First-principles data

Formula  Symmetry  Case  Functional  Mean-field Néel temperature by the fit to orders in HSE06 [K]  Curie-Weiss temperature by the fit to orders in HSE06 [K]  Magnon bandwidth by the fit to orders in HSE06 [meV]  Magnon speed by the fit to orders in HSE06 [km/s]
AlCa2CrO5  #46  transition: Néel  HSE06 fit to orders  306  -330  52  22.3